bond cleavage in adsorbed SiH3N(C(CH3)(NCH(CH3)2))(CH(CH3)2) yielding the adsorbates iPr-amd and SiH3 on silicon-terminated CoSi2(111), iPr-amd: N,N'-diisopropylacetamidinate
functional: rev-vdW-DF2
N-Si separation at the saddle point for the dissociating bond: 2.63 angstrom
magnitude of the imaginary vibrational wavenumber at the saddle point, slab kept rigid: 93 1/cm
Q_ads^TS (Bader, net): -0.42 e
ZPE correction to Ea,fwd: -0.07 eV

reaction Si(CH3)3(N(C(CH3)(NCH3))(CH3))* → Me-amd* + Si(CH3)3* on Ru(0001), Me-amd: N,N'-dimethylacetamidinate
functional: rev-vdW-DF2
N-Si separation at the saddle point for the dissociating bond: 2.02 angstrom
magnitude of the imaginary vibrational wavenumber at the saddle point, slab kept rigid: 72 1/cm
Q_ads^TS (Bader, net): -0.37 e
ZPE correction to Ea,fwd: -0.05 eV

surface reaction SiN(CH3)2* + H* → HN(CH3)2* + Si* on the Si-terminated TaSi2(10-12) surface
functional: rev-vdW-DF2
remark: the saddle is only one stage's, and another may be higher; DFT didn't follow the whole path
N-Si separation at the saddle point for the dissociating bond: 3.06 angstrom
N-H separation at the saddle point for the nascent bond: 1.03 angstrom
magnitude of the imaginary vibrational wavenumber at the saddle point, slab kept rigid: 70 1/cm
Q_ads^TS (Bader, net): -0.01 e
ZPE correction to Ea,fwd: 0.10 eV

bond cleavage in adsorbed SiHN(C(CH3)(NCH(CH3)2))(CH(CH3)2) yielding the adsorbates iPr-amd and SiH on silicon-terminated NiSi2(111), iPr-amd: N,N'-diisopropylacetamidinate
functional: rev-vdW-DF2
remark: the saddle has no imaginary mode on a rigid slab; the saddle is mainly another motion than the bond's breaking
N-Si separation at the saddle point for the dissociating bond: 3.32 angstrom
Q_ads^TS (Bader, net): -0.70 e
ZPE correction to Ea,fwd: -0.07 eV

the reaction SiH3N(CH3)2* → N(CH3)2* + SiH3* on Si-terminated Mo3Si(110)
functional: rev-vdW-DF2
remark: the barrier may be too low, as DFT didn't follow the whole path
N-Si separation at the saddle point for the dissociating bond: 3.22 angstrom
magnitude of the imaginary vibrational wavenumber at the saddle point, slab kept rigid: 44 1/cm
Q_ads^TS (Bader, net): -0.89 e
ZPE correction to Ea,fwd: -0.09 eV

the reaction SiClN(C(CH3)(NCH3))(CH3)* → Me-amd* + SiCl* on Co/Si-terminated CoSi(100), Me-amd: N,N'-dimethylacetamidinate
functional: rev-vdW-DF2
N-Si separation at the saddle point for the dissociating bond: 2.33 angstrom
magnitude of the imaginary vibrational wavenumber at the saddle point, slab kept rigid: 80 1/cm
Q_ads^TS (Bader, net): -0.36 e
ZPE correction to Ea,fwd: -0.01 eV

reaction SiN(CH3)2* → N(CH3)2* + Si* on Si-terminated C49-TiSi2(021) (axes a < c < b)
functional: rev-vdW-DF2
N-Si separation at the saddle point for the dissociating bond: 2.64 angstrom
magnitude of the imaginary vibrational wavenumber at the saddle point, slab kept rigid: 85 1/cm
Q_ads^TS (Bader, net): -0.59 e
ZPE correction to Ea,fwd: -0.02 eV

formation of SiI* and iPr-AMD* from SiIN(C(CH3)(NCH(CH3)2))(CH(CH3)2)* on δ-Ni2Si(100) terminated by nickel (unit cell edges b < a < c), iPr-amd: N,N'-diisopropylacetamidinate
functional: rev-vdW-DF2
remark: the surface itself rearranges; the barrier may be too low, as DFT didn't follow the whole path
N-Si separation at the saddle point for the dissociating bond: 2.49 angstrom
magnitude of the imaginary vibrational wavenumber at the saddle point, slab kept rigid: 74 1/cm
Q_ads^TS (Bader, net): -0.16 e
ZPE correction to Ea,fwd: -0.02 eV

reaction SiH3N(CH3)2* → N(CH3)2* + SiH3* on Ru/Si-terminated CsCl-type RuSi(110)
functional: rev-vdW-DF2
remark: the saddle has no imaginary mode on a rigid slab; it probably has a faster way to split
N-Si separation at the saddle point for the dissociating bond: 3.60 angstrom
Q_ads^TS (Bader, net): -0.58 e
ZPE correction to Ea,fwd: -0.08 eV

the reaction SiCl3N(CH3)2* → N(CH3)2* + SiCl3* on Si-terminated MnP-type RhSi(011) (axes b < a < c)
functional: rev-vdW-DF2
remark: further bonds break past the saddle
N-Si separation at the saddle point for the dissociating bond: 1.91 angstrom
magnitude of the imaginary vibrational wavenumber at the saddle point, slab kept rigid: 85 1/cm
Q_ads^TS (Bader, net): -0.31 e
ZPE correction to Ea,fwd: -0.02 eV

reaction SiCl2N(C(CH3)(NCH3))(CH3)* → Me-amd* + SiCl2* on Ni/Si-terminated NiSi(010) (axes b < a < c), Me-amd: N,N'-dimethylacetamidinate
functional: rev-vdW-DF2
N-Si separation at the saddle point for the dissociating bond: 2.49 angstrom
magnitude of the imaginary vibrational wavenumber at the saddle point, slab kept rigid: 85 1/cm
Q_ads^TS (Bader, net): -0.75 e
ZPE correction to Ea,fwd: 0.00 eV